Simulation summary

We ran LAK on CuAl2-type AgIn2 (biaxial ε∥ = +1.6%, (001) plane) and found that its calculated energy gap is 0.0 eV. In the lab, unstrained AgIn2 (C16, I4/mcm) shows a band gap of 0 eV (a metal, no gap).

We ran PBEsol on Sn2SSe in R-3m and found that its c44 is 50.89 GPa.

When orthorhombic BaPbSn2O6 in Amm2 (biaxial ε∥ = -1.6%, (001) plane) is calculated with rev-vdW-DF2, the E(ε) − E(0) is 7.234 meV/atom and the average of the two in-plane principal stresses (tension taken as positive) is -4.977 GPa.

We ran MACE-MPA-0 (machine-learned potential) on SnSi4C5 in I-4 and found that its Voigt–Reuss–Hill shear modulus is 134.0 GPa, its modulus of elasticity (Hill average) is 325.2 GPa, its c11 is 339.0 GPa, its c12 is 97.09 GPa, its c13 is 131.7 GPa and its c33 is 303.9 GPa.

We ran LDA on trigonal Hf2S2SeTe in P3m1 and found that its electronic DOS in a window of about ±0.2 eV centered on the Fermi energy is 0.351 states/eV per atom.

When trigonal ordered MoS0.5Se1.5 in P-3m1 is calculated with PBE+D3(BJ), the V/N is 19 Å³ per atom.

When trigonal LaScAl2O6 in P-3m1 (biaxial ε∥ = +0.5%, (10-10) plane) is calculated with PBE0, the calculated energy gap is 5.8 eV.

When monoclinic HfZr2TiO8 in Pm (biaxial ε∥ = -1.5%, (010) plane) is calculated with PBE, the maximum first-shell bond length around zirconium is 2.332 Å and the lattice strain perpendicular to the (010) planes is 1.086 %.

When tetragonal Co2NiSi6 in I4/mmm (biaxial ε∥ = -2%, (001) plane) is calculated with PBEsol, the lattice strain perpendicular to the (001) planes is 2.567 %.

We ran PBEsol on orthorhombic Ag3Zn3CdSn in Pmm2 (biaxial ε∥ = +0.8%, (100) plane) and found that its V/N is 18 Å³ per atom.

When trigonal TiAgAl in P3m1 is calculated with EAM (force field), the softest optical mode frequency at q = 0 (negative if unstable) is 67.63 cm^-1.

When BiRuFe2O6 in R3 is calculated with PBE (remark: not the ground state), the magnetic moment is 0.8 μB/atom.

When tetragonal TaWC2 in P4/mmm (+2.4% biaxial strain parallel to (001), zero out-of-plane strain) is calculated with SevenNet-l3i5 (machine-learned potential), the softest optical mode frequency at q = 0 (negative if unstable) is -139.2 cm^-1.

We ran PET-OMat-S (machine-learned potential) on trigonal Ti2NbN3 in P-3m1 (biaxial ε∥ = +0.8%, (0001) plane) and found that its E(ε) − E(0) is 1.411 meV/atom and its average of the two in-plane principal stresses (tension taken as positive) is 2.738 GPa.

When monoclinic LiVF6 in P2_1/c is calculated with r2SCAN, the magnetic moment is 0.0 μB/atom.

We ran PBE on hexagonal HfCrN2 in P-6m2 (remark: doubtful) and found that its electronic DOS in a window of about ±0.2 eV centered on the Fermi energy is 0.469 states/eV per atom.